Calculated properties

| crystal | symmetry | system | functional | result |
|---|---|---|---|---|
| anti-Ruddlesden–Popper Ca4Bi2O | - | - | r²SCAN | electron effective mass m* 0.24 m0 |
| Nb2PdTe4 | C2/m | - | HSE | DOS within ~0.2 eV of E_F 0.415 states/eV per atom |
| SnGeSi4N8 | Pm | - | PET-MAD-S 1.6+D3(BJ) (machine-learned potential) | ΔH_f -0.8 eV/atom |
| Gd2Mn2O7 | C2/m | [100] axis strained uniaxially by -3.6% | HSE | net magnetization 1.8 μB per atom |